r2SCAN+rVV10 run on CdPbSr2Cl8 [P2/m, No. 10] finished: energy separation between the two highest valence bands = 0.58 eV
r2SCAN+rVV10 run on rock-salt lead(II) selenide finished: energy separation between the two highest valence bands = 1.49 eV
DFT (r2SCAN) run on Ta3BiO9 [P2_1/m, No. 11] finished: energy separation between the two highest valence bands = 0.15 eV
DFT (r2SCAN) run on WSrON2 [P1, No. 1] finished: energy separation between the two highest valence bands = 0.19 eV
r2SCAN+rVV10 run on K2Pb2Te2Se [C2/m] finished: energy separation between the two highest valence bands = 0.96 eV
r2SCAN+rVV10 run on C9H7FO2S [P-1, No. 2] finished: energy separation between the two highest valence bands = 0.10 eV
r2SCAN+rVV10 run on Fr2P3 [Fmmm, No. 69] finished: energy separation between the two highest valence bands = 0.38 eV
DFT (r2SCAN) run on Pr2W2O9 [P21/c] finished: energy separation between the two highest valence bands = 0.00 eV
DFT (r2SCAN) run on Ga2Sr3S6 [C2/c, No. 15] finished: energy separation between the two highest valence bands = 0.12 eV
DFT (r2SCAN) run on Li6RbSbO6 [R-3m, No. 166] finished: energy separation between the two highest valence bands = 0.33 eV
DFT (r2SCAN) run on Na3In(PO4)2 [P21/c] finished: energy separation between the two highest valence bands = 0.00 eV
DFT (r2SCAN) run on Ba2B6O13H4 [P2_1, No. 4] finished: energy separation between the two highest valence bands = 0.00 eV